Task: estimate the optB88-vdW//rev-vdW-DF2 result for the decomposition of CH₃OH* to CH₂OH* + H* on the (101̄5) surface of ruthenium precovered with ethylbenzene at 1.8 molecules per square nanometer (1.69 nm² cell, PhEt: ethylbenzene) (remark: not checked against measurements).
Answer: reaction energy (each species adsorbed separately) -0.25 eV

Q: What does RPBE//r2SCAN+rVV10 give for the etch step (*O)3SiF + HF(g) + H2O(g) → (*O)2SiF2 + *OH + H2O(g) (HF breaking the Si-O back bond, with H2O as the proton's relay) on amorphous SiO₂ surface with 1.4 free OH/nm² (reacting Si: initial d(Si-F) = 1.58 Å, d(Si-O) = 1.62, 1.64, 1.66 Å, 1.66 Å bond broken, 1.45 nm² supercell) (remark: not checked against measurements; one patch of a glass that a learned potential made; one site of one small amorphous model; other bonds change too; the surface is metastable, as it has a lower form)?
A: The reaction energy (from the separated reactants to the separated products) is -1.22 eV and the desorption energy of the gaseous product is 0.14 eV.

Task: estimate the r2SCAN+rVV10 result for the etch step *MoO2 + *O → MoO3(g) (the Mo is an adatom, and takes O from the terrace) on Mo(110) whose terrace holds 3.6 O atoms per nm² (surface area of 1.12 nm² per cell) (remark: not checked against measurements; its electronic state is in doubt).
Answer: reaction energy (to the adsorbed product in its lowest form found) 0.71 eV and desorption energy of the gaseous product (from its lowest adsorbed form found) 6.83 eV

Q: What does RPBE//r2SCAN+rVV10 give for the etch step (*Si)SiF3 → *SiF + SiF2(g) (SiF2 leaving; once the site has reacted with 2 F2) on Si(111) with a full layer of F, one on each top Si atom (surface area of 1.15 nm² per cell) (remark: not checked against measurements; an adsorbed atom starts beneath the surface)?
A: The reaction energy (to the adsorbed products, before desorption) is 1.15 eV.

Task: estimate the rev-vdW-DF2 result for the bond scission of adsorbed CH₃CH₂C that gives CH₃CHC* and H* on rhodium (211) (remark: not checked against measurements).
Answer: reaction energy (each species adsorbed separately) -0.10 eV

Task: estimate the rev-vdW-DF2//r2SCAN+rVV10 result for the reaction SiMe3(NEt2) → SiMe3* + NEt2* (SiMe3(NEt2) = (diethylamino)trimethylsilane) on clean (110) surface of tungsten (A = 1.13 nm² per cell) (remark: not checked against measurements).
Answer: reaction energy (from the separated reactants to the adsorbed products, with the surface annealed) -2.09 eV

Task: estimate the r2SCAN+rVV10//rev-vdW-DF2 result for the reaction AlH2(N(CH3)2)* → AlH2* + N(CH3)2* on Al/Co-terminated CoAl(110) (remark: this method puts whole depositions too far uphill; the slab's lower magnetic state isn't used).
Answer: reaction energy (each species adsorbed separately) 0.72 eV

Task: estimate the RPBE//rev-vdW-DF2 result for the reaction CHCHCHC* + O* → CCHCHC* + OH* on the Ir(111) surface (remark: not checked against measurements).
Answer: reaction energy (each species adsorbed separately) -0.02 eV

Task: estimate the RPBE//rev-vdW-DF2 result for the reaction CH2NH2* → CH2* + NH2* on Al-terminated θ-CuAl2(001) (remark: not checked against measurements).
Answer: reaction energy (each species adsorbed separately) -1.21 eV

Task: estimate the optB88-vdW//rev-vdW-DF2 result for the reaction BO* → B* + O* on Al-terminated Al3Ti(110) (remark: not checked against measurements; the surface itself rearranges).
Answer: reaction energy (each species adsorbed separately) 0.18 eV